Simulation summary

Crystal & Space group & Functional & Result \\
\hline
SrFe5As3 & Cmcm & r2SCAN & net moment 0.00 μB per atom \\
Ag3VSe2S2 & Cmm2 & r2SCAN & r2SCAN gap without the coupling 0.80 eV \\